[TASK] interstitial O near the a-Al2O3/a-InGa3Zn2O8 interface, at a depth of 3.6 Å in amorphous Al2O3 from interface 1, bonded to 1 Al + 1 O for q = +1 and to 4 Al for q = -2 (remark: one site in one model; the same calculation in HSE06 missed its lab check): (0/-2) charge transition level above the VBM of amorphous InGa3Zn2O8 = 1.19 eV
[TASK] C_O-H complex near the a-HfO2/a-InGa3Zn2O8 interface, z = 6.8 Å into amorphous InGa3Zn2O8, with z = 0 at interface 2 (remark: one site in one model; a metastable level in HSE06; includes a wider rearrangement of the stack; an unsure charge correction; the same calculation in HSE06 missed its lab check): (+4/+3) charge transition level above the VBM of amorphous InGa3Zn2O8 = 1.33 eV